Simulation summary

Compound, Case, Functional, Remark, Energy change of reaction through to fully separated products [eV]
W(110) with 0.9 Br per nm² on its terrace, "etch step *WBr3 + *Br → WBr4(g) (the W is an adatom, and takes Br from the terrace), 1.13 nm² cell", r2SCAN+rVV10, not checked against measurements; the initial surface has a lower form; the open-shell product is less sure, 6.40